[ωB97M-V/SMD//B3LYP-D4] the aqueous cleavage of the Mo-O bond of MoO2(OH)-OMoO2OH (a cluster model of MoO3) by HF2⁻, 6 further explicit waters, etchant at 1 mol/L, a path on which the metal first binds the new group (remark: this method missed its lab check; includes the metal's uptake of water; the metal may hold too few waters; forms with a further bridge, which can be much lower, were left out): E_elec(RC) rel. to isolated reactants = -75.9 kJ mol⁻¹, electronic energy of transition state 1 (molybdenum–fluorine bond formation) referenced to the infinitely separated reactants = -67.6 kJ mol⁻¹, ΔEel(INT1, bond intact, new non-aqua ligand on the metal) vs. separated reactants = -111.9 kJ mol⁻¹, TS2 electronic energy relative to the reactant asymptote, Mo-F formation with H transfer = -86.0 kJ mol⁻¹, electronic energy of the second reaction intermediate referenced to the free reactants (before bond cleavage, metal bearing a new non-water ligand) = -133.1 kJ mol⁻¹, electronic energy of TS3 (Mo-O bond cleavage) relative to the separated reactants = -90.7 kJ mol⁻¹
[ωB97M-V/SMD//B3LYP-D4] Si-H bond cleavage in SiH(SiH3)2-H (Si cluster model) by aqueous HF, no further explicit waters, etchant at 1 mol/L, direct path with no adduct (remark: this method missed its lab check): E_elec(RC) rel. to isolated reactants = -4.2 kJ mol⁻¹, electronic energy of the transition state relative to the separated reactants (Si-F forms, Si-H breaks and H transfer) = 138.2 kJ/mol, ΔE_elec of the product complex vs. separated reactants = -74.3 kJ mol⁻¹
[ωB97M-V/SMD//B3LYP-D4] NH3-facilitated reaction of water with SiH(OH)2-SiH3 (a silicon cluster model) that breaks the Si–Si bond in aqueous solution, 3 further explicit waters, etchant at 1 mol/L, associative path (remark: this method missed its lab check): E_elec(RC) rel. to isolated reactants = -44.8 kJ mol⁻¹, electronic energy of transition state 1 (silicon–oxygen bond formation) referenced to the infinitely separated reactants = -9.4 kJ mol⁻¹, electronic energy of the first intermediate (adduct) relative to the separated reactants = -15.3 kJ mol⁻¹, relative electronic energy of TS2 (H transfer, separated reactants as zero) = -7.9 kJ mol⁻¹, INT2 (adduct) electronic energy relative to infinitely separated reactants = -32.4 kJ mol⁻¹, electronic energy of the third transition state relative to the separated reactants (Si-Si breaks) = -21.2 kJ/mol
[ωB97M-V/SMD//B3LYP-D4] aqueous cleavage of the Si-O bond of Si(OH)3-OAs(OH)2 (a cluster model of arsenic-doped oxide) by HO2⁻ (keeping its O-O bond), 3 further explicit waters, etchant at 1 mol/L, associative path (remark: this method missed its lab check): E_elec(RC) rel. to isolated reactants = -89.6 kJ mol⁻¹, electronic energy of transition state 1 (silicon–oxygen bond formation) referenced to the infinitely separated reactants = -53.2 kJ mol⁻¹, Eel(adduct intermediate) − Eel(separated reactants) = -71.5 kJ mol⁻¹, relative electronic energy of TS2 (Si-O scission, separated reactants as zero) = -38.8 kJ mol⁻¹, ΔE_elec of the product complex vs. separated reactants = -68.2 kJ mol⁻¹
[ωB97M-V/SMD//B3LYP-D4] Br2 oxidation of the Ge–Ge linkage of Ge(GeH3)(OH)2-GeH3 (a molecular model of germanium) in water, 3 further explicit waters, etchant at 1 mol/L, one-step oxidation (remark: this method missed its lab check): E_elec(RC) rel. to isolated reactants = -40.8 kJ mol⁻¹, electronic energy of the transition state relative to the separated reactants (2 Ge-Br bonds form, Ge-Ge breaks and Br-Br breaks) = 20.9 kJ/mol, ΔE_elec of the product complex vs. separated reactants = -305.9 kJ mol⁻¹
[ωB97M-V/SMD//B3LYP-D4] oxidation of the Ge–Ge bond in the germanium cluster model Ge(GeH3)2(OH)–GeH3 by ClO⁻ in aqueous solution, 3 further explicit waters, etchant at 1 mol/L, one-step oxidation (remark: this method missed its lab check): E_elec(RC) rel. to isolated reactants = -47.0 kJ mol⁻¹, electronic energy of the transition state relative to the separated reactants (2 Ge-O bonds form, Ge-Ge breaks and O-Cl breaks) = 19.6 kJ/mol, ΔE_elec of the product complex vs. separated reactants = -410.4 kJ mol⁻¹
[ωB97M-V/SMD//B3LYP-D4] the aqueous cleavage of the Hf-O bond of Hf(OH)3-OZr(OH)3 (a cluster model of doped or mixed HfO2) by F⁻, 3 further explicit waters, etchant at 1 mol/L, a path on which the metal first binds the new group (remark: this method missed its lab check; includes the metal's uptake of water; the metal may hold too few waters; forms with a further bridge, which can be much lower, were left out): E_elec(RC) rel. to isolated reactants = -150.3 kJ mol⁻¹, electronic energy of transition state 1 (hafnium–fluorine bond formation) referenced to the infinitely separated reactants = -129.5 kJ mol⁻¹, electronic energy of the pre-cleavage intermediate bearing a new non-water ligand on the metal, referenced to the free reactants = -198.8 kJ mol⁻¹, relative electronic energy of TS2 (Hf-O scission, separated reactants as zero) = -150.3 kJ mol⁻¹
[ωB97M-V/SMD//B3LYP-D4] the aqueous oxidation of the Ge-Si bond of GeH3-SiH3 (a cluster model of SiGe) by H2O2 with HCl, 3 further explicit waters, etchant at 1 mol/L, its parts already together, one-step oxidation (remark: this method missed its lab check): E_elec(RC) rel. to isolated reactants = -18.8 kJ mol⁻¹, electronic energy of the transition state relative to the separated reactants (Ge-O forms, Si-O forms, Ge-Si breaks, O-O breaks and 2 H transfers) = 88.9 kJ/mol, ΔE_elec of the product complex vs. separated reactants = -461.3 kJ mol⁻¹
[ωB97M-V/SMD//B3LYP-D4] the aqueous cleavage of the Si-N bond of Si(OH)2F-NHSiH3 (a cluster model of silicon nitride) by water (helped by H3PO4), 3 further explicit waters, etchant at 1 mol/L, associative path (remark: this method missed its lab check): E_elec(RC) rel. to isolated reactants = -49.3 kJ mol⁻¹
[ωB97M-V/SMD//B3LYP-D4] aqueous-phase scission of the germanium–silicon bond in Ge(SiH3)(OH)2-SiH3 (a molecular model for SiGe) by HF, 6 further explicit waters, etchant at 1 mol/L, associative path (remark: this method missed its lab check): E_elec(RC) rel. to isolated reactants = -53.6 kJ mol⁻¹, electronic energy of transition state 1 (germanium–fluorine bond formation) referenced to the infinitely separated reactants = -20.1 kJ mol⁻¹, electronic energy of the first intermediate (adduct) relative to the separated reactants = -27.5 kJ mol⁻¹, relative electronic energy of TS2 (Ge-Si scission, separated reactants as zero) = 73.3 kJ mol⁻¹, ΔE_elec of INT2 (bond broken, new group on the center) vs. separated reactants = 74.5 kJ mol⁻¹, relative electronic energy of TS3 (transfer of 2 H, separated reactants = 0) = 93.6 kJ mol⁻¹
[ωB97M-V/SMD//B3LYP-D4] aqueous cleavage of the Si-H bond of Si-H on the dimer of a nine-atom cage cut from Si(100) and capped with H (a cluster model of silicon) by HF with H3O⁺, 3 further explicit waters, etchant at 1 mol/L, its parts already together, direct path with no adduct (remark: this method missed its lab check): E_elec(RC) rel. to isolated reactants = -23.5 kJ mol⁻¹, electronic energy of the transition state relative to the separated reactants (Si-F forms, Si-H breaks and H transfer) = 81.6 kJ/mol
[ωB97M-V/SMD//B3LYP-D4] OH⁻-induced Si–Si cleavage of Si(OH)3-SiH(SiH3)2 in water (cluster model for Si), 3 further explicit waters, etchant at 1 mol/L, associative path (remark: this method missed its lab check): E_elec(RC) rel. to isolated reactants = -98.7 kJ mol⁻¹, electronic energy of TS1 (Si–O bond formation and H transfer) relative to the separated reactants = -47.9 kJ mol⁻¹, electronic energy of the first intermediate (adduct) relative to the separated reactants = -79.5 kJ mol⁻¹, electronic energy of TS2 (Si–Si bond cleavage) relative to separated reactants = -75.5 kJ mol⁻¹, ΔE_elec of INT2 (bond broken, new group on the center) vs. separated reactants = -127.9 kJ mol⁻¹, TS3 electronic energy (H transfer, vs. free reactants) = -95.5 kJ mol⁻¹
[ωB97M-V/SMD//B3LYP-D4] cleavage of the Si–N bond of the silicon nitride cluster model Si(NH2)2(OH)-NHSiH3 by H3PO4 in aqueous solution, 4 further explicit waters, etchant at 1 mol/L, associative path (remark: this method missed its lab check): E_elec(RC) rel. to isolated reactants = -72.8 kJ mol⁻¹, electronic energy of the first intermediate (adduct) relative to the separated reactants = -121.3 kJ mol⁻¹, electronic energy ΔE of the second TS (transfer of 3 H) measured from the separated reactants = -92.2 kJ mol⁻¹, INT2 (adduct) electronic energy relative to infinitely separated reactants = -145.4 kJ mol⁻¹, electronic energy at the third saddle point (forming Si···O bond) with the separated reactants taken as zero = -114.6 kJ mol⁻¹, ΔE(IM3, adduct) relative to separated reactants = -123.5 kJ mol⁻¹
[ωB97M-V/SMD//B3LYP-D4] aqueous-phase hydrolysis of the Al-N linkage by H3O⁺ in the AlCl2(H2O)-NH2 cluster representing AlN, 3 further explicit waters, etchant at 1 mol/L, hydrolysis (remark: this method missed its lab check; includes the metal's uptake of water; the metal may hold too few waters): E_elec(RC) rel. to isolated reactants = -101.6 kJ mol⁻¹, electronic energy of the transition state relative to the separated reactants (Al-N breaks and H transfer) = -29.2 kJ/mol, ΔE_elec of the product complex vs. separated reactants = -86.4 kJ mol⁻¹
[ωB97M-V/SMD//B3LYP-D4] rupture of the silicon–oxygen bond of the low-k organosilicate model compound Si(OSiH3)(CH3)2-OSiH3 by the F⁻ anion in an aqueous medium, 3 further explicit waters, etchant at 1 mol/L, associative path (remark: this method missed its lab check): E_elec(RC) rel. to isolated reactants = -31.1 kJ mol⁻¹, Eel(adduct intermediate) − Eel(separated reactants) = -13.9 kJ mol⁻¹, relative electronic energy of TS2 (Si-O scission, separated reactants as zero) = 5.4 kJ mol⁻¹, ΔE_elec of the product complex vs. separated reactants = -5.3 kJ mol⁻¹
[ωB97M-V/SMD//B3LYP-D4] OH⁻-induced Si–Si cleavage of Si(SiH3)(OH)2-SiH3 in water (cluster model for Si), 4 further explicit waters, etchant at 1 mol/L, associative path (remark: this method missed its lab check): E_elec(RC) rel. to isolated reactants = -86.5 kJ mol⁻¹, electronic energy of transition state 1 (silicon–oxygen bond formation) referenced to the infinitely separated reactants = -43.9 kJ mol⁻¹, electronic energy of the first intermediate (adduct) relative to the separated reactants = -65.4 kJ mol⁻¹, electronic energy of TS2 (Si–Si bond cleavage) relative to separated reactants = -60.0 kJ mol⁻¹, ΔE_elec of INT2 (bond broken, new group on the center) vs. separated reactants = -91.5 kJ mol⁻¹, TS3 electronic energy (H transfer, vs. free reactants) = -70.0 kJ mol⁻¹
[ωB97M-V/SMD//B3LYP-D4] Si–Si bond oxidation by H2O2 in the presence of NH3 in water (SiH(OH)2-SiH3 cluster model of Si), 3 further explicit waters, etchant at 1 mol/L, its parts already together, multistep oxidation (remark: this method missed its lab check): E_elec(RC) rel. to isolated reactants = -47.1 kJ mol⁻¹, electronic energy of transition state 1 (silicon–oxygen bond formation) referenced to the infinitely separated reactants = -25.0 kJ mol⁻¹, Eel(adduct intermediate) − Eel(separated reactants) = -44.5 kJ mol⁻¹, electronic energy of the second transition state relative to the separated reactants (Si-O forms, Si-Si breaks, O-O breaks and 2 H transfers) = -26.6 kJ/mol, ΔE_elec of the product complex vs. separated reactants = -604.2 kJ mol⁻¹
[ωB97M-V/SMD//B3LYP-D4] the aqueous cleavage of the Si-N bond of SiF3-NHSiH3 (a cluster model of silicon nitride) by water, 2 further explicit waters, in pure water, associative path (remark: this method missed its lab check): E_elec(RC) rel. to isolated reactants = -22.4 kJ mol⁻¹, electronic energy of transition state 1 (silicon–oxygen bond formation) referenced to the infinitely separated reactants = -22.2 kJ mol⁻¹, electronic energy of the first intermediate (adduct) relative to the separated reactants = -46.5 kJ mol⁻¹, electronic energy change from the separated reactants to the second transition state, in which a new Si–O bond is formed = -16.0 kJ mol⁻¹, INT2 (adduct) electronic energy relative to infinitely separated reactants = -23.4 kJ mol⁻¹, ΔEel(TS3, Si–O cleavage + H transfer) vs. separated reactants = -14.8 kJ mol⁻¹